Computed values

Q: What does r2SCAN meta-GGA give for a neutral N interstitial in Sr10Si10O in C2/m (42-atom cell, from the pure elements)?
A: The ΔE$_{f}$ is -1.25 eV.

Task: estimate the GGA-PBEsol result for a neutral Y vacancy (site 2 of 3) in Y5SiSe5 in P-1 (33-atom cell, from the pure elements) (remark: doubtful: it relaxed to a cell whose proportions differ from the given one's by over 8%).
Answer: ΔE$_{f}$ 4.09 eV

Q: What does GGA-PBEsol give for a neutral N interstitial (N$_\text{i}$) in rhombohedral Co$_{2}$Sb$_{3}$ in No. 167 (30-atom simulation cell, Co-rich chemical potentials)?
A: The ΔE$_{f}$ is 1.44 eV.

Q: What does HSE06 hybrid DFT give for neutral Bi on the Sc site (Bi$_\text{Sc}$) (site 2 of 2) in rhombohedral BiSc$_{2}$Te in No. 160 (28-atom cell, chemical potentials of the pure elements) (remark: doubtful: it includes the strain energy of another functional's geometry)?
A: The ΔE$_{f}$ is 3.18 eV.

Q: What does N12 give for a neutral Sc vacancy (site 2 of 2) in Sc2GeSe4 in R3m (28-atom cell, from the pure elements) (remark: doubtful: it includes the strain energy of another functional's geometry)?
A: The ΔE$_{f}$ is 3.75 eV.

Task: estimate the MS-PBEl result for neutral Mg on the Pd site (Mg$_\text{Pd}$) in hexagonal Mg$_{3}$Pd in No. 185 (24-atom simulation cell, Pd-rich chemical potentials) (remark: doubtful: it includes the strain energy of another functional's geometry).
Answer: ΔE$_{f}$ 3.13 eV

Task: estimate the HSE06 hybrid DFT result for a neutral Ta vacancy (site 2 of 3) in Ta3WMo8 in P1 (24-atom cell, from the pure elements) (remark: doubtful: it includes the strain energy of another functional's geometry).
Answer: ΔE$_{f}$ 4.98 eV

Task: estimate the GGA-PBEsol result for neutral Pt on the Ru site (Pt$_\text{Ru}$) (6-fold site) in triclinic La$_{8}$Pt$_{2}$Ru$_{3}$ in No. 2 (26-atom cell, chemical potentials of the pure elements).
Answer: ΔE$_{f}$ -1.71 eV

Q: What does HSE06 hybrid DFT give for a neutral Si-on-C antisite in GeSiC in P-3m1 (24-atom cell, from the pure elements) (remark: doubtful: it includes the strain energy of another functional's geometry)?
A: The ΔE$_{f}$ is -0.62 eV.

Q: What does GGA-PBEsol give for a neutral H interstitial (H$_\text{i}$) in monoclinic AlC$_{4}$Ti$_{8}$ in No. 12 (26-atom cell, chemical potentials of the pure elements) (remark: doubtful: it relaxed to a cell whose proportions differ from the given one's by over 8%)?
A: The ΔE$_{f}$ is -0.67 eV.

Q: What does rev-vdW-DF2 give for a neutral Ti vacancy (V$_\text{Ti}$) (15-fold site) in rhombohedral Al$_{6}$Ti$_{7}$ in No. 166 (52-atom simulation cell, Al-rich chemical potentials) (remark: doubtful: it includes the strain energy of another functional's geometry)?
A: The ΔE$_{f}$ is 2.93 eV.

Task: estimate the r2SCAN meta-GGA result for a neutral Ag vacancy (V$_\text{Ag}$) in cubic AgLaMg$_{2}$ in No. 216 (64-atom cell, chemical potentials of the pure elements).
Answer: ΔE$_{f}$ 1.42 eV

Q: What does r2SCAN meta-GGA give for a neutral Rh vacancy (V$_\text{Rh}$) in rhombohedral Bi$_{2}$Rh$_{3}$S$_{2}$ in No. 166 (28-atom cell, chemical potentials of the pure elements)?
A: The ΔE$_{f}$ is 0.21 eV.

Task: estimate the HSE06 hybrid DFT result for neutral Sr on the Pt site (Sr$_\text{Pt}$) (4-fold site) in monoclinic Pt$_{4}$Si$_{3}$Sr$_{2}$ in No. 5 (36-atom cell, chemical potentials of the pure elements) (remark: doubtful: it includes the strain energy of another functional's geometry).
Answer: ΔE$_{f}$ 2.38 eV

Task: estimate the r2SCAN meta-GGA result for neutral interstitial Pd (Pd$_\text{i}$) in rhombohedral AuPd$_{3}$Sb$_{6}$Sn$_{2}$ in No. 148 (24-atom cell, chemical potentials of the pure elements).
Answer: ΔE$_{f}$ 0.46 eV

Q: What does PET-MAD-S 1.6 (machine-learned potential) give for a neutral S vacancy (V$_\text{S}$) in rhombohedral Pb$_{7}$S$_{6}$Se in No. 148 (28-atom cell, chemical potentials of the pure elements)?
A: The ΔE$_{f}$ is 2.89 eV.

Task: estimate the r2SCAN+rVV10 result for neutral Sc on the Mn site (Sc$_\text{Mn}$) in spinel MnS$_{4}$Sc$_{2}$ (28-atom cell, chemical potentials of the pure elements) (remark: not the ground state; doubtful: it includes the strain energy of another functional's geometry).
Answer: ΔE$_{f}$ -1.39 eV

Q: What does GGA-PBEsol give for neutral interstitial Zr (Zr$_\text{i}$) in rhombohedral C$_{3}$Mo$_{2}$Zr$_{2}$ in No. 160 (28-atom cell, chemical potentials of the pure elements)?
A: The ΔE$_{f}$ is 4.15 eV.

Task: estimate the AM05 result for neutral Ti on the Cu site (Ti$_\text{Cu}$) in orthorhombic CuPdRhTi in No. 47 (32-atom cell, chemical potentials of the pure elements) (remark: doubtful: it includes the strain energy of another functional's geometry).
Answer: ΔE$_{f}$ 0.17 eV

Task: estimate the HSE06 hybrid DFT result for a neutral Zn vacancy (site 1 of 8) in Zn8SSe7 in P3m1 (48-atom cell, from the pure elements) (remark: doubtful: it includes the strain energy of another functional's geometry).
Answer: ΔE$_{f}$ 4.46 eV

Q: What does LAK give for a neutral In interstitial in ScIn2AlN4 in P3m1 (32-atom cell, from the pure elements) (remark: doubtful: it includes the strain energy of another functional's geometry)?
A: The ΔE$_{f}$ is 8.00 eV.

Task: estimate the r2SCAN+rVV10 result for a neutral Hf vacancy (site 1 of 2) in Hf3MnN in Cmcm (30-atom cell, from the pure elements) (remark: doubtful: the cells may be in different spin or electronic states, so their differences needn't come from the stated change).
Answer: ΔE$_{f}$ 2.66 eV

Q: What does DFT-LDA give for a neutral Hf vacancy in a sheet of HfSe3 (32-atom cell, Hf-rich) (remark: doubtful: it includes the strain energy of another functional's geometry)?
A: The ΔE$_{f}$ is 6.77 eV.

Task: estimate the SevenNet-0 (machine-learned potential) result for a neutral C vacancy (V$_\text{C}$) (site 1 of 2) in tetragonal C$_{2}$Ge$_{3}$ in No. 119 (50-atom simulation cell, Ge-rich chemical potentials) (remark: doubtful: it relaxed to a cell whose proportions differ from the given one's by over 8%).
Answer: ΔE$_{f}$ 1.74 eV

Task: estimate the N12 result for neutral Te on the Sn site (Te$_\text{Sn}$) in tetragonal MnSnTe$_{4}$Tl$_{2}$ in No. 121 (32-atom cell, chemical potentials of the pure elements) (remark: not the ground state; doubtful: it includes the strain energy of another functional's geometry).
Answer: ΔE$_{f}$ 1.29 eV

Q: What does r2SCAN meta-GGA give for a neutral Si vacancy (site 3 of 4) in Si2CGe in Pmc21 (32-atom cell, from the pure elements)?
A: The ΔE$_{f}$ is 1.17 eV.

Task: estimate the HSE06 hybrid DFT result for a neutral Ni vacancy (V$_\text{Ni}$) (site 1 of 2) in hexagonal CoNi$_{6}$Pt in No. 187 (24-atom cell, chemical potentials of the pure elements) (remark: doubtful: it includes the strain energy of another functional's geometry).
Answer: ΔE$_{f}$ 0.58 eV

Q: What does MACE-MPA-0+D3(BJ) (machine-learned potential) give for a neutral vacancy on the Cl sublattice (site 2 of 2) in rhombohedral ScAlCl<sub>6</sub> in R3, no. 146 (32-atom cell, μ<sub>i</sub> = μ<sub>i</sub>(pure element))?
A: The ΔE$_{f}$ is 2.89 eV.

Task: estimate the GGA-PBEsol result for a neutral P vacancy (9-fold site) in Sc3Ni4P4 in C2/m (33-atom cell, from the pure elements).
Answer: ΔE$_{f}$ 3.25 eV

Q: What does r2SCAN+D3(BJ)+SOC give for a neutral Zr vacancy (V$_\text{Zr}$) (site 2 of 2) in trigonal Hf$_{3}$Se$_{6}$Te$_{4}$Zr$_{2}$ in No. 156 (45-atom cell, chemical potentials of the pure elements) (remark: doubtful: it includes the strain energy of another functional's geometry)?
A: The ΔE$_{f}$ is 5.15 eV.

Task: estimate the r2SCAN meta-GGA result for a neutral I vacancy (V$_\text{I}$) (site 3 of 4) in monoclinic caesium tetraiodomercurate in No. 4 (28-atom cell, chemical potentials of the pure elements) (remark: doubtful: it includes the strain energy of another functional's geometry).
Answer: ΔE$_{f}$ 2.29 eV

Q: What does HSE06 hybrid DFT give for a neutral Te vacancy (V$_\text{Te}$) (next to 3 Sb) in a sheet of SbScSe$_{2}$Te (30-atom cell, chemical potentials of the pure elements) (remark: doubtful: it includes the strain energy of another functional's geometry)?
A: The ΔE$_{f}$ is 1.73 eV.